Calculated properties

crystal & system & functional & remark & trap depth Ec − Et (1−/1+) [eV] & CTL (+1/-1) depth from the CBM, including any downhill hop at each charge [eV] \\
\hline
low-density a-InGaZnO4 (5.53 g/cm³) with interstitial H & averaged over sites & DD-PBE0 & a learned potential made the glass; not checked against measurements; some of its traps are shallow in r2SCAN, and may ionise in a larger cell & -0.03 & -0.05 \\